{"compound": "tetragonal Pd4Au3Ga(001) slab", "space_group": "I4/mmm", "method": "RPA, on RPBE's structures", "adsorption energy of CO in the RPA [eV]": -1.29}